We ran r2SCAN+rVV10 on YInSe2 (R-3m) (remark: the crystal is unstable) and found that its energy cost of selenium loss to the elemental solid is 1.04 eV per Se atom.
When TlBiSe2 (R-3m) is calculated with r2SCAN+rVV10, the energy cost of selenium loss to the elemental solid is 0.91 eV per Se atom.